Computed values

With RPBE, we obtain for RuSi in Pm-3m (under uniaxial compression along [110], all other stress components relaxed) (remark: past the first instability in r2SCAN) a true compressive stress at 15% compression of 35.2 GPa and a true compressive stress at 16% compression of 33.1 GPa.
Calculations on ZrN in Fm-3m (under uniaxial compression along [100], all other stress components relaxed) with PBEsol (remark: past the first instability in r2SCAN) yield a true compressive stress at 14% compression of 170.5 GPa, a true compressive stress at 16% compression of 215.8 GPa, a true compressive stress at 18% compression of 265.9 GPa, a true compressive stress at 20% compression of 317.4 GPa, a true compressive stress at 22% compression of 356.8 GPa and a true compressive stress at 24% compression of 358.2 GPa.
Calculations on TaAl3 in I4/mmm (D0₂₂ structure, compressive loading in the [100] direction, remaining stresses relaxed) with PBEsol yield a true compressive stress at 0.8% compression of 1.73 GPa, a true compressive stress at 2% compression of 4.34 GPa, a true compressive stress at 4% compression of 8.74 GPa, a true compressive stress at 6% compression of 13.0 GPa, a true compressive stress at 8% compression of 16.6 GPa and a true compressive stress at 10% compression of 19.0 GPa.
With r2SCAN, we obtain for GeTe in R3m (polar rhombohedral structure, in compression along [10-10], other stresses relaxed) a true compressive stress at 0.8% compression of 0.57 GPa, a true compressive stress at 2% compression of 1.35 GPa, a true compressive stress at 4% compression of 2.68 GPa, a true compressive stress at 6% compression of 3.88 GPa and a true compressive stress at 8% compression of 4.59 GPa.
With r2SCAN, we obtain for GaSb in F-43m (under uniaxial compression along [100], all other stress components relaxed) a true compressive stress at 0.8% compression of 0.50 GPa, a true compressive stress at 2% compression of 1.25 GPa, a true compressive stress at 4% compression of 2.40 GPa, a true compressive stress at 6% compression of 3.42 GPa, a true compressive stress at 8% compression of 4.37 GPa and a true compressive stress at 10% compression of 5.10 GPa.
With PBEsol, we obtain for AlAs in F-43m (under uniaxial compression along [100], all other stress components relaxed) a true compressive stress at 0.8% compression of 0.55 GPa, a true compressive stress at 2% compression of 1.33 GPa, a true compressive stress at 4% compression of 2.55 GPa, a true compressive stress at 6% compression of 3.60 GPa, a true compressive stress at 8% compression of 4.47 GPa and a true compressive stress at 10% compression of 5.20 GPa.